Simulation summary

Calculations on an unsupported (011) nanosheet comprising 8 cationic layers of orthorhombic Pca21-ZrO₂ (polar along c, each face carrying 1 HF per 38 Å² surface cell) with LDA on r²SCAN+rVV10 geometries (remark: not checked against measurements) yield an E(parent bulk) − E(monoclinic P21/c bulk) of 40.1 meV per cation. With one-shot HSE06 on r²SCAN+rVV10 orbitals and geometries, we obtain for an unsupported (001) nanosheet comprising 2 cationic layers of orthorhombic Pca21-Hf₀.₅Zr₀.₅O₂ (polar c axis, layer-by-layer Hf/Zr ordering, 2 adsorbed H₂O per face per 26 Å² surface unit cell) (remark: not checked against measurements) an E(parent bulk) − E(monoclinic P21/c bulk) of 66.7 meV per cation. With LDA on r²SCAN+rVV10 geometries, we obtain for a free-standing (001) slab of tetragonal (P42/nmc) HfO₂ with 6 cation layers (O exchanged for NH on both surfaces at 1 per 25 Å² each, indexed to lattice parameters 3.6, 3.6 and 5.2 Å) (remark: not checked against measurements) an E(parent bulk) − E(monoclinic P21/c bulk) of 114.6 meV per cation.